Computed values

[HISS] Ca₃Pd₂(101) surface [P4/mbm], t_film = 14.5 Å (remark: doubtful: it includes the strain energy of another functional's geometry): surface energy = 0.82 J/m2
[HSE06] Ti₂VSn(110) surface [P4/mmm], t_film = 7.0 Å (remark: doubtful: it includes the strain energy of another functional's geometry): surface energy = 1.79 J/m2
[BEEF-vdW] Nb₂W₆Mo₃(100) surface [C2/m], t_film = 14.2 Å (remark: doubtful: it includes the strain energy of another functional's geometry): surface energy = 3.55 J/m2
[optB86b-vdW] Zr₂Ge(101̄0) surface [P6̄2m], t_film = 19.2 Å (remark: doubtful: it includes the strain energy of another functional's geometry): surface energy = 2.09 J/m2